{"formula": "hexagonal Ta4CdC2As", "sg": "P-6m2", "xc": "SevenNet-0 (machine-learned potential)", "lowest optical phonon frequency at Γ (imaginary shown as negative) [cm-1]": 39.56}
{"formula": "monoclinic CeY3Rh4P4", "sg": "C2", "xc": "HSE06 hybrid DFT", "remark": "doubtful: the average over energy may be far from the value at the Fermi level itself, and can even change the other way", "DOS within ~0.4 eV of EF [states/eV per atom]": 0.439}
{"formula": "orthorhombic MgZn2S3", "sg": "C222", "xc": "SevenNet-0+D3(BJ) (machine-learned potential)", "ΔHf [eV atom⁻¹]": -1.07}
{"formula": "Co2N", "sg": "Pbcn", "xc": "PBEsol+DMFT", "largest lasting magnetic moment of any d shell in the paramagnetic regime [μB]": 0.304, "highest instantaneous on-site magnetic moment of the d electrons [μB]": 1.542, "mass enhancement factor": 1.637}
{"formula": "monoclinic GaAl2Se3", "sg": "C2/m", "xc": "HSE06+D3", "ρ [g/cc]": 3.907, "mean nearest-neighbour distance [Å]": 2.435, "lattice parameter a [Å]": 17.14, "cell parameter along the b axis [Å]": 3.744, "lattice constant c [Å]": 9.946, "β angle of the conventional unit cell [°]": 106.1}
{"formula": "Sn5Ge3O8", "sg": "P4mm", "case": "+1.5% biaxial strain in the (001) plane", "xc": "rev-vdW-DF2", "remark": "doubtful: two programs disagree under rev-vdW-DF2", "directionally averaged hole effective mass (harmonic mean) [m₀]": 2.497}
{"formula": "monoclinic Sr3V2O8", "sg": "C2", "case": "-0.8% biaxial strain in the (001) plane", "xc": "HSE06 hybrid DFT", "calculated Eg [eV]": 5.24, "expt.": "unstrained Sr3V2O8 (rhombohedral, R-3m): optical gap = 3.85 eV (fundamental absorption boundary, optical absorption)"}
{"formula": "Au6CdBi", "sg": "Pmm2", "xc": "PBEsol+D3(BJ)", "remark": "doubtful: it includes the strain energy of another functional's geometry", "ΔHf [eV atom⁻¹]": -0.07}
{"formula": "orthorhombic VFePd4", "sg": "Cmmm", "xc": "DFT (PBEsol)", "remark": "doubtful", "ρ [g/cc]": 10.71, "mean nearest-neighbour distance [Å]": 2.608, "lattice parameter a [Å]": 3.823, "cell parameter along the b axis [Å]": 11.26, "lattice constant c [Å]": 3.835, "average of the 12 shortest interatomic distances from the V site [Å]": 2.644}
{"formula": "orthorhombic HfV2C2", "sg": "Immm", "xc": "r2SCAN+rVV10", "remark": "doubtful: it includes the strain energy of another functional's geometry", "ΔHf [eV atom⁻¹]": -0.80}
{"formula": "cubic ScCu7O12", "sg": "Im-3", "case": "-1.5% biaxial strain in the (110) plane", "xc": "PBEsol+DMFT", "largest lasting magnetic moment of any d shell in the paramagnetic regime [μB]": 0.152, "highest instantaneous on-site magnetic moment of the d electrons [μB]": 0.995, "mass enhancement factor": 1.357}
{"formula": "monoclinic Co2Al3Ni3", "sg": "Pm", "xc": "DFT (PBEsol)", "ΔHf [eV atom⁻¹]": -0.39}
{"formula": "trigonal WNbSeTe3", "sg": "P3m1", "case": "+2.25% shear strain between [1-100] and [11-20]", "xc": "HSE06 hybrid DFT", "calculated Eg [eV]": 0.00}
{"formula": "tetragonal AgPtCuAl5", "sg": "P4mm", "case": "+0.75% uniaxial strain along [001]", "xc": "r2SCAN meta-GGA", "V/N [Å³ per atom]": 15.0}
{"formula": "tetragonal Ba4Mg3Zn", "sg": "P4/mmm", "case": "+2.4% biaxial strain in the (001) plane", "xc": "r2SCAN+SOC", "DOS within ~0.2 eV of EF [states/eV per atom]": 0.800, "strain energy [meV/atom]": 2.979, "average in-plane stress (tensile positive) [GPa]": 0.516}
{"formula": "cubic TbPtAs", "sg": "F-43m", "xc": "PET-OMat-S (machine-learned potential)", "V/N [Å³ per atom]": 22.3}
{"formula": "monoclinic Cu2SiSeS2", "sg": "Cc", "xc": "HSE06 hybrid DFT", "ΔHf [eV atom⁻¹]": -0.52}
{"formula": "tetragonal Ca2IrO4", "sg": "I4/mmm", "case": "on the lattice of Sr2IrO4", "xc": "LAK", "calculated Eg [eV]": 0.00}
{"formula": "Ga4AlN2As3", "sg": "R3m", "case": "at 15 GPa", "xc": "DFT (PBEsol)", "V/N [Å³ per atom]": 15.5}
{"formula": "rhombohedral Ni2RuAl4", "sg": "R3m", "xc": "MACE-MPA-0 (machine-learned potential)", "V/N [Å³ per atom]": 13.8}
{"formula": "tetragonal Gd2CuO4", "sg": "I4/mmm", "xc": "PBEsol+SOC", "DOS within ~0.2 eV of EF [states/eV per atom]": 0.113, "max. atomic spin moment ms [μB]": 6.730, "maximum magnitude of the site-projected orbital moment [μB]": 0.018}
{"formula": "monoclinic TiSn3S6Se2", "sg": "C2", "case": "+1.6% biaxial strain in the (100) plane", "xc": "r2SCAN meta-GGA", "calculated minimum direct band gap [eV]": 0.553}
{"formula": "CsRb2TcO4", "sg": "I-42m", "xc": "MACE-MPA-0 (machine-learned potential)", "elastic tensor component C44 [GPa]": 5.95, "Poisson's ratio (Voigt–Reuss–Hill average)": 0.378, "polycrystalline longitudinal elastic wave velocity vl [km s⁻¹]": 2.738, "polycrystalline transverse sound velocity [km s⁻¹]": 1.212, "ΘD (elastic) [K]": 142.9}
{"formula": "half-Heusler ZrPtPb", "xc": "GLLB-SC", "electron effective mass m* [m₀]": 0.61}
{"formula": "orthorhombic CCl2F2", "sg": "Fdd2", "case": "at 3 GPa", "xc": "HSE06+BSE", "Eb^exc of the direct-exciton ground state [eV]": 2.964, "n at 589 nm including e–h interaction": 1.691}
{"formula": "VMoB3", "sg": "Cmcm", "xc": "DFT (PBEsol)", "DOS within ~0.4 eV of EF [states/eV per atom]": 0.382, "energy difference ΔE with respect to the C2/m ordered configuration [meV/atom]": 41.12}
{"formula": "dry ice (CO2)", "case": "at 1 GPa", "xc": "DFT-LDA", "lowest optical phonon frequency at Γ (imaginary shown as negative) [cm-1]": 86.31}
{"formula": "Zr4InCdC2", "sg": "P-6m2", "xc": "r2SCAN-L", "calculated Eg [eV]": 0.00}
{"formula": "Ce2PdRh5B2", "sg": "I4/mmm", "xc": "MACE-MPA-0 (machine-learned potential)", "V/N [Å³ per atom]": 15.2}
{"formula": "triclinic CrOBrCl3", "sg": "P1", "case": "on the lattice of MoOBrCl3", "xc": "HSE06 hybrid DFT", "magnetic moment per atom [μB/atom]": 0.00}
{"formula": "SiSeS", "sg": "Pccm", "xc": "DFT-LDA", "remark": "doubtful: it includes the strain energy of another functional's geometry", "ΔE relative to the Pbcm ordered structure (33% unlike pairs) [meV/atom]": 6.142}
{"formula": "rocksalt HfN", "sg": "Fm-3m", "case": "+1.2% uniaxial strain along [111]", "xc": "HSE06 hybrid DFT", "calculated Eg [eV]": 0.00, "expt.": "unstrained HfN (Fm-3m): band gap = 0 eV (a metal, no gap)"}